First-principles data

At the MPB, on r2SCAN with the gap of HSE06 level, Ta4Ag2O11 (No. 167) shows a shortest wavelength with anomalous dispersion in a waveguide of 637 nm.